First-principles data

## Ag9NTe3 [Pm-3m]
AM05 results
density of states N(E) averaged over approximately E_F ± 0.4 eV: 0.262 states/eV per atom

## Ge6Si5C3 [No. 8], uniaxial strain ∥ [001]: +2%, transverse dimensions constant
r2SCAN results
density of states N(E) averaged over approximately E_F ± 0.4 eV: 0.058 states/eV per atom
strain-induced change in total energy: 4.042 meV/atom
σ (uniaxial, tension positive): 3.983 GPa